DFT results

| formula | space group | system | theory | remark | result | experiment |
|---|---|---|---|---|---|---|
| SrCaCuH5 | Ama2 | - | r2SCAN+rVV10 | - | magnetic moment 0.0 Bohr magnetons per atom | - |
| Ta7WSi16 | F222 | (001) surface, another cut | r²SCAN | - | surface formation energy 2.4 J m-2 | - |
| ScTiN2 | P6_3/mmc | (10-12) facet | r²SCAN | - | surface formation energy 2.0 J m-2 | - |
| CdP2O6N2H6 | P3 | (11-21) facet | r2SCAN+D4 | may be polar | surface formation energy 0.9 J m-2 | - |
| Ba2Sr2ZrW3O6N6 | Amm2 | - | HSE | - | calculated band gap 1.8 eV | - |
| In2Ta3S6 | R32 | - | r2SCAN+rVV10 | - | average volume per atom 21 Å³ per atom | - |
| Ag2SiTe3 | Imm2 | - | HSE | - | magnetic moment 0.0 Bohr magnetons per atom | - |
| Au3Sb4P8IF48 | P-1 | - | HSE06+D3 | - | ΔH_f -2.3 eV atom⁻¹ | - |
| CoRhSi | Pnma | (210) facet, slab: large | r²SCAN | - | H2O adsorption energy (r2SCAN) -0.54 eV; NH3 adsorption energy (r2SCAN) -0.91 eV; H2O adsorption energy minus NH3 adsorption energy with the r2SCAN meta-GGA functional 0.37 eV | - |
| Cr4C3 | C2/m | - | r²SCAN | - | magnetic moment 0.0 Bohr magnetons per atom | - |
| Pd19Tl5 | P4/mmm | (116) facet | r²SCAN | on (116), next to Pd | H2O dissociation barrier relative to the adsorbed molecule at the r2SCAN level 1.11 eV; r2SCAN E_act for surface dissociation of H2O (gas-phase initial state) 0.70 eV; final-state energy for H2O dissociation onto adjacent sites (r2SCAN) -0.03 eV; r2SCAN transition-state energy for H2O dissociation 0.7 eV | - |
| alpha-Fe2O3 | R-3c | - | HSE | - | largest atom-resolved magnetic moment 3.93 Bohr magnetons; net magnetization 0.00 T; energy of the lowest non-ferromagnetic order relative to the ferromagnetic state -245 meV per magnetic atom | ordered moment 5 μB (α, corundum, for Fe, approximate, neutron diffraction), saturation magnetisation 0.00314 T (α (hematite, corundum type), weak moment of canted antiferromagnet) |
| Li2Ca6YMg2Co4MnSi8O32 | P1 | - | HSE | - | calculated band gap 1.3 eV | - |
| La3AsTe3 | Pnma | - | HSE | - | calculated min. direct gap 0.58 eV | - |
| V6Au3C4 | P-31m | - | r²SCAN | - | calculated band gap 0.0 eV | - |
| TiNb4S4 | Cm | - | r²SCAN | - | ΔH_f -1.1 eV atom⁻¹ | - |
| Mg7Ge9O24 | P2 | - | an optimally tuned hybrid with spin-orbit coupling | - | calculated band gap 4.1 eV | - |
| α-Al2O3 | R-3c | - | HSE | - | ΔH_f -3.2 eV atom⁻¹ | formation enthalpy -1675.7 kJ/mol (rhombohedral, 298 K) |
| Lu21In6HfN28 | R-3 | (01-12) facet | r²SCAN | - | surface formation energy 1.8 J m-2 | - |
| Y4GaThS4 | I4/m | - | GGA-PBEsol | - | magnetic moment 0.0 Bohr magnetons per atom | - |
| SrTh3RuS3 | P4/mmm | - | r2SCAN+rVV10 | - | ρ_calc 8.34 g/cm3; energy above the convex hull of competing phases 79 meV per atom; E_coh 6.33 eV atom⁻¹; DOS(E_F) 0.63 per eV per atom | - |
| Y2SnSb | Cmcm | - | r²SCAN | - | bulk modulus B 65 GPa | - |
| Lu2GaSi2 | P4/mbm | - | r²SCAN | - | bulk modulus B 87 GPa | - |
| PaPd5Hg2 | P4/mmm | - | r²SCAN | - | ρ_calc 13.73 g/cm3; energy above the convex hull of competing phases 30 meV per atom; E_coh 3.98 eV atom⁻¹; DOS(E_F) 0.70 per eV per atom | - |
| Th5Ni2Sb4Te4 | I-4 | - | r2SCAN+rVV10 | - | elastic shear modulus 40 GPa; elastic modulus (E) 101 GPa | - |
| Os4AlSi3 | Im-3m | - | r²SCAN | - | elastic shear modulus 134 GPa; elastic modulus (E) 352 GPa | - |
| HgIn2TiS6 | I4_1/amd | (001) facet | r2SCAN+rVV10 | - | surface formation energy 0.3 J m-2 | - |
| Zr7Te6 | Immm | - | r2SCAN+rVV10 | - | bulk modulus B 97 GPa | - |
| RaCu2TiS4 | P3_121 | (10-10) facet | HSE06, as a correction to r2SCAN+rVV10 | about 1.2 eV more on a face of like energy | HSE06 ionization potential 4.53 eV; depth of the HSE06 conduction band edge below the vacuum level at the most stable surface 2.31 eV | - |
| KPd2 | P6_3/mmc | - | r²SCAN | - | elastic shear modulus 27 GPa; elastic modulus (E) 73 GPa | - |
| SrLaMgSbO6 | Pc | (110) facet | r²SCAN | may be polar | surface formation energy 1.5 J m-2 | - |
| LiAlSnSiN4 | P2_1/c | - | HSE | - | calculated band gap 3.7 eV | - |